| compound | space group | system | method | remark | result |
|---|---|---|---|---|---|
| monoclinic NaInSTe | Cc | - | DD-r2SCANH | - | calculated direct band gap 3.030 eV |
| Al2STeSe | Cc | - | HSE | doubtful: it includes the strain energy of another functional's geometry | formation energy referenced to the Imm2 phases of Al₂SSe₂ and Al₂STe₂ 9.659 meV atom⁻¹ |
| orthorhombic RhGe₂ | Pnnm | - | GGA-PBEsol | - | lowest optical phonon frequency at Γ (imaginary shown as negative) 50.71 cm-1; electron-phonon coupling parameter 0.520; electron mean free path λ (300 K) 5.531 nm |
| tetragonal Co₂HfSi₂ | I4/mmm | at 6 GPa | PET-OMAD-S (machine-learned potential) | without LO-TO splitting | maximum zone-center phonon frequency (no LO-TO splitting) 560 cm-1 |
| BaCuAl2 | R-3m | - | GGA-PBEsol | - | volume per atom 23.9 Å³ per atom |
| V3Zn | Pm-3n | on the lattice of V3Au | GGA-PBEsol | - | lowest optical phonon frequency at Γ (imaginary shown as negative) 117.8 cm-1 |
| monoclinic Ga₃Al₂N₄P | Cm | +1% biaxial strain in the (010) plane | r²SCAN | - | lowest optical phonon frequency at Γ (imaginary shown as negative) 113.4 cm-1 |
| rhombohedral Mg₂NiCu₃ | R3̄m | - | HSE | - | heat of formation -0.13 eV per atom |